Computed values

compound & symmetry & system & theory & remark & result & lab value \\
\hline
Cu$_3$Pt$_5$ & Cmmm, No. 65 & - & r2SCAN meta-GGA & - & density of states within about 0.2 eV of the Fermi level 0.780 states/eV per atom; shear modulus (Hill average) 69.49 GPa; Young's modulus (Hill average) 189.3 GPa; Poisson's ratio (Hill average) 0.362; longitudinal speed of sound in a polycrystal 4.308 km/s; transverse speed of sound in a polycrystal 2.004 km/s & - \\
O$_5$Ti$_4$ & I4/m, No. 87 & (100) biaxial strain, ε = -1% & r2SCAN meta-GGA & - & density of states within about 0.2 eV of the Fermi level 0.449 states/eV per atom; energy relative to the unstrained cell -0.173 meV/atom; mean in-plane stress, positive in tension -0.692 GPa & - \\
AsC$_2$Fe$_4$Se & P$\bar{6}$m2, No. 187 & - & PBEsol+SOC & - & density of states within about 0.2 eV of the Fermi level 1.005 states/eV per atom; largest spin moment on one atom 1.477 μB; largest orbital moment on one atom, in size 0.043 μB & - \\
MoNbSe2Te2 & P3m1 & - & HSE06 hybrid DFT & - & density of states within about 0.2 eV of the Fermi level 0.475 states/eV per atom & - \\
C$_2$SiW & P6$_3$mc, No. 186 & - & GGA-PBEsol & - & density of states within about 0.2 eV of the Fermi level 0.454 states/eV per atom & - \\
Ti2Rh & I4/mmm & at 10 GPa & vdW-DF3-opt2 & - & density of states within about 0.2 eV of the Fermi level 0.436 states/eV per atom; mean Fermi velocity 4.484 10⁵ m/s & - \\
MoRu8 & I4/mmm & - & r2SCAN meta-GGA & - & density of states within about 0.2 eV of the Fermi level 1.026 states/eV per atom & - \\
C11b PdTi$_2$ & - & strained +1.5% in shear between [100] and [001] & BEEF-vdW & - & density of states within about 0.2 eV of the Fermi level 0.695 states/eV per atom; mean Fermi velocity 3.835 10⁵ m/s; energy relative to the unstrained cell 0.923 meV/atom; shear stress 1.250 GPa & - \\
Fe$_3$Si$_2$ & R$\bar{3}$m, No. 166 & - & GGA-PBEsol & - & density of states within about 0.2 eV of the Fermi level 0.736 states/eV per atom; spin polarisation near the Fermi level -52.52 %; largest spin moment on one atom 1.574 μB & - \\
C$_5$HfTi$_3$W & R3m, No. 160 & under an applied pressure of 4 GPa & LAK & - & density of states within about 0.2 eV of the Fermi level 0.197 states/eV per atom & - \\
BPt$_6$Ti$_2$ & Fm$\bar{3}$m, No. 225 & - & TM & - & density of states within about 0.2 eV of the Fermi level 1.251 states/eV per atom; spin polarisation near the Fermi level 60.80 %; largest spin moment on one atom 0.842 μB & - \\
Sn$_2$SrZn & Cmcm, No. 63 & - & MS-PBEl & - & density of states within about 0.2 eV of the Fermi level 0.275 states/eV per atom & - \\
Ti6Si2BC & C2/m & - & DFT-LDA & - & density of states within about 0.2 eV of the Fermi level 0.694 states/eV per atom & - \\
NbPd$_2$ & Immm, No. 71 & - & HSE06 hybrid DFT & - & density of states within about 0.2 eV of the Fermi level 0.482 states/eV per atom; mean Fermi velocity 6.768 10⁵ m/s & - \\
Pt$_3$V$_2$ & Immm, No. 71 & - & DFT-LDA & - & density of states within about 0.2 eV of the Fermi level 0.841 states/eV per atom & - \\
Al$_2$Co$_2$IrMn$_2$Pt & P$\bar{4}$m2, No. 115 & - & r2SCAN meta-GGA & - & density of states within about 0.2 eV of the Fermi level 0.340 states/eV per atom; spin polarisation near the Fermi level 48.18 %; shear modulus (Hill average) 95.25 GPa; Young's modulus (Hill average) 245.2 GPa; elastic constant C11 348.2 GPa; elastic constant C12 73.13 GPa & - \\
RuTi$_3$Zn$_2$ & P4/mmm, No. 123 & uniaxially strained by +3% along [001], zero transverse strain & OFR2 & - & density of states within about 0.2 eV of the Fermi level 0.489 states/eV per atom & - \\
CoCr & Pnma, No. 62 & - & r2SCAN meta-GGA & - & density of states within about 0.2 eV of the Fermi level 1.143 states/eV per atom; energy relative to the P4/mmm structure 66.33 meV/atom & - \\
HfPd$_3$ & Pm$\bar{3}$m, No. 221 & - & LAK & - & density of states within about 0.2 eV of the Fermi level 0.185 states/eV per atom; mean Fermi velocity 3.735 10⁵ m/s & - \\
C$_3$Hf$_5$NbTa & P3m1, No. 156 & - & r²SCAN+rVV10 & - & density of states within about 0.2 eV of the Fermi level 0.521 states/eV per atom & - \\
Li$_2$PbSn & F$\bar{4}$3m, No. 216 & - & sX-LDA & - & density of states within about 0.2 eV of the Fermi level 0.354 states/eV per atom; mean Fermi velocity 6.769 10⁵ m/s & - \\
V6RuCo & Pm-3 & - & r²SCAN+rVV10 & - & density of states within about 0.2 eV of the Fermi level 0.770 states/eV per atom & - \\
SnTi$_3$ & Cmcm, No. 63 & strained +2.25% in shear between [100] and [010] & BEEF-vdW & - & density of states within about 0.2 eV of the Fermi level 1.006 states/eV per atom & - \\
ordered Mg$_{0.5}$Zn$_{0.5}$Pt$_3$ & Fm$\bar{3}$m, No. 225 & (111) biaxial strain, ε = -2.4% & WC & - & density of states within about 0.2 eV of the Fermi level 0.852 states/eV per atom & - \\
RuCo2NiRhAl5 & Amm2 & - & HSE06 hybrid DFT & doubtful: the cells may be in different spin or electronic states, so their differences needn't come from the stated change & density of states within about 0.2 eV of the Fermi level 0.192 states/eV per atom & - \\
FeNiPtRh & Pmmm, No. 47 & - & LDA+SOC & - & density of states within about 0.2 eV of the Fermi level 1.116 states/eV per atom; largest spin moment on one atom 2.851 μB; largest orbital moment on one atom, in size 0.074 μB & - \\
AlMg$_2$Pd & P6$_3$/mmc, No. 194 & - & AM05 & - & density of states within about 0.2 eV of the Fermi level 0.306 states/eV per atom & - \\
B2 CoFe & Pm$\bar{3}$m, No. 221 & - & HSE12s & - & density of states within about 0.2 eV of the Fermi level 0.118 states/eV per atom; spin polarisation near the Fermi level 98.06 %; largest spin moment on one atom 3.451 μB & ordered moment 3 μB (B2, for Fe, ordered alloy, approximate value, polarised neutron diffraction) \\
AsBa$_2$Pd$_6$Si & R$\bar{3}$m, No. 166 & - & DFT-LDA & - & density of states within about 0.2 eV of the Fermi level 0.412 states/eV per atom & - \\
Ga$_2$Mg$_6$Zn & P$\bar{6}$2m, No. 189 & - & HSE06 hybrid DFT & - & density of states within about 0.2 eV of the Fermi level 0.401 states/eV per atom & - \\
Cu8SnGe & P422 & - & r2SCAN meta-GGA & - & density of states within about 0.2 eV of the Fermi level 0.236 states/eV per atom & - \\
SnCu2SbBi2 & Cm & on the lattice of SnAu2SbBi2 & AM05 & - & density of states within about 0.2 eV of the Fermi level 0.382 states/eV per atom & - \\